DFT results

amorphous HfO$_2$ surface with OH at an areal density of 6.7 nm⁻², Cl atom (bonded to Si; one of 3 alike) of intact adsorbed Si2Cl6, adsorbate coverage of 0.84 per nm²
functional: r²SCAN+rVV10
remark: one small patch, and a learned potential made the glass; at best metastable, as a reacted form is lower
d(Cl–Si): 2.04 Å
height above the topmost non-hydrogen atom of the adsorbate-free surface: 3.8 Å

hydroxylated anatase TiO2(001), with 4.7 terminal OH per nm², Cl atom (in ClH2Si; bonded to Si) of the adsorbed product of the step O-H* + SiH2Cl2 → O-SiH2Cl* + HCl, coverage 0.78 per nm²
functional: r²SCAN+rVV10
remark: the real surface's full reconstruction is left out; the product may have lower forms
d(Cl–Si): 2.05 Å
height above the topmost non-hydrogen atom of the adsorbate-free surface: 2.1 Å